First-principles data

Calculations on an H on metal at an O vacancy holding two H (charge +2) in amorphous In-Ga-Zn-O (In:Ga:Zn = 3:1:2) with LAK on r2SCAN geometries (remark: such values missed their lab check, which had only other elements; a learned potential made the glass; some sites include a lasting rearrangement of the glass) yield an arithmetic mean of the ²H C_Q magnitudes at 7 sites of 0.049 MHz, a min abs(C_Q) for ²H over 7 sites of 0.029 MHz, a largest absolute ²H quadrupole coupling constant C_Q among 7 sites of 0.072 MHz and a spread (1 s.d.) in the absolute value of the nuclear quadrupole coupling constant C_Q of ²H among 7 sites of 0.016 MHz.
Calculations on an H on metal at an O vacancy holding two H (charge +2) in amorphous In-Ga-Zn-O (In:Ga:Zn = 1:3:6) with LAK on r2SCAN geometries (remark: such values missed their lab check, which had only other elements; a learned potential made the glass; some sites aren't minima in HSE06; some sites include a lasting rearrangement of the glass) yield an arithmetic mean of the ²H C_Q magnitudes at 8 sites of 0.065 MHz, a min abs(C_Q) for ²H over 8 sites of 0.035 MHz, a largest absolute ²H quadrupole coupling constant C_Q among 8 sites of 0.082 MHz and a spread (1 s.d.) in the absolute value of the nuclear quadrupole coupling constant C_Q of ²H among 8 sites of 0.018 MHz.
With LAK on r2SCAN geometries, we obtain for an H on metal at an O vacancy holding one H (charge -1; with two electrons trapped on metals) in a-In-Ga-O (cation ratio In:Ga = 1:2) (remark: such values missed their lab check, which had only other elements; a learned potential made the glass; some sites may ionize in a larger cell; some sites aren't minima in HSE06; some sites include a lasting rearrangement of the glass; most sites are probably less stable than at charge +1) an arithmetic mean of the ²H C_Q magnitudes at 25 sites of 0.077 MHz, a min abs(C_Q) for ²H over 25 sites of 0.042 MHz, a largest absolute ²H quadrupole coupling constant C_Q among 25 sites of 0.097 MHz, a spread (1 s.d.) in the absolute value of the nuclear quadrupole coupling constant C_Q of ²H among 25 sites of 0.016 MHz, a site-averaged ²H quadrupolar coupling magnitude abs(C_Q) over 9 sites bonded to 1 Ga of 0.084 MHz and a site-averaged ²H quadrupolar coupling magnitude abs(C_Q) over 6 sites bonded to 2 Ga of 0.082 MHz.
Calculations on an H on metal at an O vacancy holding two H (charge +2) in amorphous In-Ga-Zn oxide (In:Ga:Zn = 2:1:2) with LAK on r2SCAN geometries (remark: such values missed their lab check, which had only other elements; a learned potential made the glass; some sites aren't minima in HSE06; some sites include a lasting rearrangement of the glass) yield an arithmetic mean of the ²H C_Q magnitudes at 7 sites of 0.057 MHz, a min abs(C_Q) for ²H over 7 sites of 0.031 MHz, a largest absolute ²H quadrupole coupling constant C_Q among 7 sites of 0.078 MHz and a spread (1 s.d.) in the absolute value of the nuclear quadrupole coupling constant C_Q of ²H among 7 sites of 0.018 MHz.
Calculations on a hydroxyl's H at interstitial H (charge -1; with two electrons trapped on metals) in amorphous In-Ga-Zn-O (In:Ga:Zn = 3:1:1) with HSE06 on r2SCAN geometries (remark: such values missed their lab check, which had only other elements; a learned potential made the glass; most sites may ionize in a larger cell; some sites aren't minima in HSE06; most sites include a lasting rearrangement of the glass; most sites are probably less stable than at charge +1) yield an arithmetic mean of the ²H C_Q magnitudes at 33 sites of 0.241 MHz, a min abs(C_Q) for ²H over 33 sites of 0.133 MHz, a largest absolute ²H quadrupole coupling constant C_Q among 33 sites of 0.302 MHz, a spread (1 s.d.) in the absolute value of the nuclear quadrupole coupling constant C_Q of ²H among 33 sites of 0.043 MHz, a ⟨abs(C_Q)⟩ of ²H over 9 sites whose O is bonded to 2 In of 0.260 MHz and a mean magnitude of the ²H quadrupolar coupling constant C_Q over the 10 sites whose O is bonded to 2 In and 1 Zn of 0.243 MHz.
With HSE06 on r2SCAN geometries, we obtain for a hydroxyl's H at interstitial H (charge +1) in amorphous phase of InGaZnO4 (270 K/ps quench) (remark: such values missed their lab check, which had only other elements; a learned potential made the glass; some sites include a lasting rearrangement of the glass) a mean magnitude of the ²H quadrupolar coupling constant C_Q over the 6 sites whose O is bonded to 1 In and 2 Zn of 0.248 MHz.
With HSE06 on r2SCAN geometries, we obtain for an H on metal at an O vacancy holding one H (charge +1) in amorphous In-Ga-Zn oxide (In:Ga:Zn = 5:1:3) (remark: such values missed their lab check, which had only other elements; a learned potential made the glass; some sites aren't minima in HSE06; some sites include a lasting rearrangement of the glass) an arithmetic mean of the ²H C_Q magnitudes at 18 sites of 0.056 MHz, a min abs(C_Q) for ²H over 18 sites of 0.034 MHz, a largest absolute ²H quadrupole coupling constant C_Q among 18 sites of 0.072 MHz, a spread (1 s.d.) in the absolute value of the nuclear quadrupole coupling constant C_Q of ²H among 18 sites of 0.010 MHz, a mean ²H abs(C_Q), 3 sites bonded to 1 Ga and 1 Zn of 0.065 MHz and a site-averaged ²H quadrupolar coupling magnitude abs(C_Q) over 5 sites bonded to 2 In of 0.060 MHz.
Calculations on an H on metal at an O vacancy holding one H (charge +1) in amorphous In-Ga-Zn oxide (In:Ga:Zn = 4:1:1) with DFT (r2SCAN) (remark: such values missed their lab check, which had only other elements; a learned potential made the glass; some sites include a lasting rearrangement of the glass) yield an arithmetic mean of the ²H C_Q magnitudes at 21 sites of 0.043 MHz, a min abs(C_Q) for ²H over 21 sites of 0.015 MHz, a largest absolute ²H quadrupole coupling constant C_Q among 21 sites of 0.077 MHz, a spread (1 s.d.) in the absolute value of the nuclear quadrupole coupling constant C_Q of ²H among 21 sites of 0.018 MHz, a site-averaged ²H quadrupolar coupling magnitude abs(C_Q) over 11 sites bonded to 2 In of 0.042 MHz and a mean ²H abs(C_Q), 3 sites bonded to 1 In and 1 Ga of 0.059 MHz.